{"formula": "lead tin sulfide (PbSnS2)", "sg": "P1", "xc": "GGA-PBEsol", "lattice parameter along the a axis [Å]": 4.113, "unit-cell parameter b [Å]": 7.128, "c-axis length [Å]": 10.88}
{"formula": "SnSi3C2Ge2", "sg": "P3m1", "xc": "r2SCAN meta-GGA", "lattice parameter along the a axis [Å]": 3.605, "c-axis length [Å]": 24.07}
{"formula": "titanium iron silicide (TiFeSi)", "sg": "P-62m", "case": "Al at the Si position (Al_Si) (next to 3 Fe and 6 Ti), 1-in-9 replacement", "xc": "GGA-PBEsol", "lattice parameter along the a axis [Å]": 6.399, "c-axis length [Å]": 3.222, "average nearest-neighbor distance at the 9-coordinate dopant site [Å]": 2.542, "ΔV/V (per-atom volumes) [%]": 0.610}
{"formula": "CaTl2O4", "sg": "Cmcm", "case": "Pb substituting for Tl, 1 in 12", "xc": "r2SCAN meta-GGA", "lattice parameter along the a axis [Å]": 3.336, "unit-cell parameter b [Å]": 11.08, "c-axis length [Å]": 10.57, "average nearest-neighbor distance at the 6-coordinate dopant site [Å]": 2.236, "ΔV/V (per-atom volumes) [%]": 0.749}